Computed values

RPBE on r2SCAN+rVV10 geometries predicts that (111)-oriented polar orthorhombic ZrO2 (space group Pca2_1) between short-circuited (0001)-oriented ruthenium electrodes (6 cation planes thick, hcp Ru strained to fit the film, abrupt single-domain model, polarization counted from cubic fluorite, polarized from bottom to top, with one O vacancy just under cation plane 2 from the bottom (by its place in the cubic fluorite), on a site that is fourfold in the bulk, one per 46 Å², neutral cell) (remark: not checked against measurements; includes a local reversal of the film's polarization; the defect may be spread over several sites) has a vacancy formation energy E_f (O2 reference at 0 K, no correction) of 4.56 eV.